{"formula": "indium on the aluminum site near the interface of a-Al2O3 on a-In3GaZn2O8", "case": "interface 2, depth 4.5 Å into a-Al2O3, 5 oxygen neighbors", "xc": "DFT (r2SCAN)", "remark": "one site in one model; shallow levels aren't counted", "equilibrium charge state over the entire bandgap of amorphous In3GaZn2O8 [e]": 0.00}
{"formula": "oxygen interstitial near the heterointerface of an amorphous HfO2 film on amorphous In3GaZn2O8", "case": "a-In3GaZn2O8, 0.3 Å from interface 2, neighbours 1 Hf + 1 In + 1 O at q = 0, 2 Hf + 1 In at q = -2", "xc": "DFT (r2SCAN)", "remark": "one site in one model; shallow levels aren't counted", "equilibrium charge state over the entire bandgap of amorphous In3GaZn2O8 [e]": 0.00}